{"compound": "KY2F7", "space_group": "Cmmm", "method": "DFT-LDA", "formation energy [eV/atom]": -4.09}
{"compound": "ordered Sc2In0.5Al0.5", "space_group": "P-6m2, #187", "system": "+3% shear strain between [0001] and [1-100]", "method": "HSE", "lowest optical phonon at the zone centre (negative if imaginary) [cm⁻¹]": 82.24}
{"compound": "ordered Mg0.5Hg0.25Zn0.25S", "space_group": "P3m1, #156", "method": "rev-vdW-DF2", "remark": "doubtful: it includes the strain energy of another functional's geometry", "formation energy [eV/atom]": -1.02}
{"compound": "Be2Nb", "space_group": "P6/mmm", "method": "DFT-LDA", "volume [Å³/atom]": 11.2}